Q: What does PBEsol give for Hf₂Ni₂GaBi (Fdd2)?
A: The a is 8.492 Å, the lattice constant b is 8.506 Å and the lattice parameter c is 11.95 Å.

Q: What does SevenNet-l3i5 (machine-learned potential) give for Na_Ca (site 2 of 3) in Ca₅AuSi₂ (Fmmm) (sublattice concentration 1/20)?
A: The substitution energy is 0.73 eV.

Task: estimate the r2SCAN result for a Sc₄AgZn₂Al(101̄0) slab (R3̄m) (slab thickness = 4.1 Å).
Answer: specific surface energy 1.50 J m-2

Q: What does PBEsol give for Fe substituting for Mn in LiMnPO4 (Cmcm) (1 in 4) (remark: not the ground state)?
A: The net spin magnetisation per cell is 19 μ_B and the largest local spin magnetic moment μ_spin is 4.260 μ_B.